## trigonal GaCuAg [P3m1]
r2SCAN results
formation energy: 0.1 eV per atom